Simulation summary

We ran transition-state theory on optB88-vdW//r2SCAN+rVV10 (no better than guessing on published processes) on the initial uptake of HfCl4 after the inhibitor ethanol (100 Pa; a layer with a one-molecule gap in each cell wherever it stays) on bare Co(0001) as against amorphous SiO2 with 4.1 × 10¹⁴ OH/cm² (10 Pa precursor partial pressure) (remark: r2SCAN+rVV10 missed its lab check on sticking probabilities; first steps on ideal surfaces, not a film's selectivity; one patch of a glass that a learned potential made; the limits are for a further step that takes 1 s or no time; the slab has a lower form; this approach missed its lab check on selectivity; uptake on Co(0001) is rough) and found that its lower limit of log_10[R_uptake(Co(0001))/R_uptake(SiO2)] at 150 °C is -5.0, its lower limit of log_10[R_uptake(Co(0001))/R_uptake(SiO2)] at 250 °C is -4.6, its lower limit of log_10[R_uptake(Co(0001))/R_uptake(SiO2)] at 350 °C is -5.2, its upper bound of log_10(r_Co(0001)/r_SiO2), r = uptake rate, at 150 °C is -3.7, its upper bound of log_10(r_Co(0001)/r_SiO2), r = uptake rate, at 250 °C is -3.6 and its upper bound of log_10(r_Co(0001)/r_SiO2), r = uptake rate, at 350 °C is -3.4.